compound  space group  theory  formation energy [eV/atom]
MgZnSSe  P3m1  MACE-MPA-0 (machine-learned potential)  -1.0